Calculated properties

With PBEsol, we obtain for hexagonal TbPtP (P6̄m2) a density of states within about 0.2 eV of the Fermi energy of 2.490 states/eV per atom, an average band velocity magnitude at E_F of 0.839 10⁵ m/s, a spin polarisation in the vicinity of the Fermi level of -84.51 % and a largest local magnetic moment (spin contribution) of 5.902 μ_B.
Calculations on the (0001) face of rhombohedral Ta₂Co₃Au₂ (R3̄m) (thickness t = 6.6 Å) with HISS yield a density of states within about 0.2 eV of the Fermi energy of 0.315 states/eV per atom, a spin polarisation in the vicinity of the Fermi level of 18.40 % and a largest local magnetic moment (spin contribution) of 2.263 μ_B.
Calculations on the (1 1 0) face of tetragonal Mn₃Co₅Ni₂ (P4/mmm) (thickness t = 3.4 Å) with BEEF-vdW (remark: not the ground state) yield a density of states within about 0.2 eV of the Fermi energy of 1.001 states/eV per atom, a spin polarisation in the vicinity of the Fermi level of -45.70 % and a largest local magnetic moment (spin contribution) of 3.755 μ_B.
With r2SCAN, we obtain for the (0 0 1) face of monoclinic In₃SnBi (C2/m) (thickness t = 10.6 Å) a density of states within about 0.2 eV of the Fermi energy of 0.402 states/eV per atom.
Calculations on tetragonal SrCa₂Au (P4mm) with HSE12s+SOC yield a density of states within about 0.2 eV of the Fermi energy of 0.740 states/eV per atom and an average band velocity magnitude at E_F of 4.208 10⁵ m/s.
Calculations on the (1 1 0) face of monoclinic La₃Ru₂Cu₄ (C2/m) (thickness t = 7.8 Å) with r2SCAN+SOC yield a density of states within about 0.2 eV of the Fermi energy of 0.409 states/eV per atom.
With r2SCAN+D3(BJ), we obtain for the (1 0 0) face of orthorhombic La₃Ir (Pnma) (thickness t = 7.3 Å) a density of states within about 0.2 eV of the Fermi energy of 1.127 states/eV per atom.
Calculations on the (110) surface of half-Heusler MgPdSb (F-43m) (15.5 Å film) with LDA (remark: doubtful) yield a density of states within about 0.2 eV of the Fermi energy of 0.434 states/eV per atom.
With r2SCAN+D3(BJ), we obtain for the (1 0 0) face of orthorhombic Ru₂PtAl₃ (Cmmm) (thickness t = 8.4 Å) a density of states within about 0.2 eV of the Fermi energy of 0.517 states/eV per atom.
Calculations on the (0 0 1) face of tetragonal Co₄Ni₅ (I4/mmm) (thickness t = 6.9 Å) with HSE06 (remark: doubtful: the run may have ended in a false, metastable or unconverged electronic or spin state) yield a density of states within about 0.2 eV of the Fermi energy of 0.228 states/eV per atom, a spin polarisation in the vicinity of the Fermi level of 15.82 % and a largest local magnetic moment (spin contribution) of 2.306 μ_B.
With PBEsol, we obtain for the (110) surface of Zr3TiRh4 (P4/mmm) (6.6 Å film) a density of states within about 0.2 eV of the Fermi energy of 0.768 states/eV per atom.
With rev-vdW-DF2, we obtain for the (11-20) surface of LaHg2 (P6/mmm) (7.5 Å film) a density of states within about 0.2 eV of the Fermi energy of 1.095 states/eV per atom.
Calculations on In2Se (C2/m) with PBEsol yield a density of states within about 0.2 eV of the Fermi energy of 0.178 states/eV per atom.
Calculations on the (0 0 1) face of tetragonal Ti₂Sn (I4/mmm) (thickness t = 18.0 Å) with LDA yield a density of states within about 0.2 eV of the Fermi energy of 1.615 states/eV per atom.
With MVS, we obtain for cubic V₃Mn (Fm3̄m) a density of states within about 0.2 eV of the Fermi energy of 1.031 states/eV per atom and an average band velocity magnitude at E_F of 3.974 10⁵ m/s.
Calculations on hexagonal Ti₄InSnC₂ (P6̄m2) with LDA yield a density of states within about 0.2 eV of the Fermi energy of 0.387 states/eV per atom.
Calculations on the (1 0 1) face of tetragonal Hf₂PdCu₂ (P4/mbm) (thickness t = 12.3 Å) with r2SCAN yield a density of states within about 0.2 eV of the Fermi energy of 0.768 states/eV per atom.
Calculations on the (1 0 0) face of monoclinic Ta₂CoSi₂ (C2/m) (thickness t = 8.4 Å) with r2SCAN yield a density of states within about 0.2 eV of the Fermi energy of 0.534 states/eV per atom.
Calculations on the (0 1 0) face of orthorhombic Cu₃SbTe₄ (Pmn2₁) (thickness t = 14.6 Å) with BEEF-vdW yield a density of states within about 0.2 eV of the Fermi energy of 0.560 states/eV per atom.
With r2SCAN, we obtain for the (0 0 1) face of tetragonal W₃Cr₂ (P4/mmm) (thickness t = 7.6 Å) a density of states within about 0.2 eV of the Fermi energy of 1.087 states/eV per atom.
Calculations on the (1 0 0) face of tetragonal BaMn₂Ge₂ (I4/mmm) (thickness t = 4.0 Å) with HSE06 yield a density of states within about 0.2 eV of the Fermi energy of 0.295 states/eV per atom, a spin polarisation in the vicinity of the Fermi level of 85.05 % and a largest local magnetic moment (spin contribution) of 4.058 μ_B.
With PBEsol, we obtain for a (0001) film of CoNi3Cu2 (about 12 Å thick, with Pt for the outermost Ni) a density of states within about 0.2 eV of the Fermi energy of 0.920 states/eV per atom and a largest local magnetic moment (spin contribution) of 1.756 μ_B.
With PBEsol, we obtain for the (0 1 0) face of monoclinic Pt₇Cu₅ (C2/m) (thickness t = 4.0 Å) a density of states within about 0.2 eV of the Fermi energy of 1.203 states/eV per atom.
With r2SCAN, we obtain for the (0 1 0) face of orthorhombic Ti₂VSi₃ (Amm2) (thickness t = 7.5 Å) a density of states within about 0.2 eV of the Fermi energy of 0.604 states/eV per atom.
With r2SCAN, we obtain for the (1 1 0) face of tetragonal Sr₂CaMg₃ (P4/mmm) (thickness t = 5.7 Å) a density of states within about 0.2 eV of the Fermi energy of 0.935 states/eV per atom.
With optB86b-vdW, we obtain for the (0 0 1) face of orthorhombic ZrPtGe (Pnma) (thickness t = 15.3 Å) a density of states within about 0.2 eV of the Fermi energy of 0.467 states/eV per atom.
Calculations on a slab cut parallel to the (010) plane of ScTiGe₄ (around 9 Å in thickness, indices relative to the ordered structure's axes, outermost Sc exchanged for La) with r2SCAN yield a density of states within about 0.2 eV of the Fermi energy of 0.501 states/eV per atom, a spin polarisation in the vicinity of the Fermi level of -7.81 % and a largest local magnetic moment (spin contribution) of 0.533 μ_B.
With HSE06, we obtain for the (1 0 1) face of tetragonal TaV₂Fe₃ (P4/mmm) (thickness t = 10.7 Å) a density of states within about 0.2 eV of the Fermi energy of 0.274 states/eV per atom.
Calculations on the (112̄0) face of rhombohedral Ba₂AgCu (R3m) (thickness t = 6.9 Å) with HSE06 yield a density of states within about 0.2 eV of the Fermi energy of 0.597 states/eV per atom.
Calculations on the (1 0 1) face of tetragonal Hf₃Si₂ (P4/mbm) (thickness t = 9.6 Å) with GAM yield a density of states within about 0.2 eV of the Fermi energy of 0.782 states/eV per atom.
Calculations on Ti4Fe5Al (P4/mmm) with HSE12 yield a density of states within about 0.2 eV of the Fermi energy of 0.197 states/eV per atom.
With GAM, we obtain for the (1 0 0) face of β-tungsten diphosphide (thickness t = 9.5 Å) a density of states within about 0.2 eV of the Fermi energy of 0.603 states/eV per atom.